Computed values

PET-OMat-S+D3(BJ) (machine-learned potential) run on ordered Hg0.5Zn0.5S (Cm), neutral V_Zn, +0.5% biaxial strain in the (10-10) plane of the ordered structure, 32-atom supercell, referenced to the pure elements finished: defect formation energy = 3.4 eV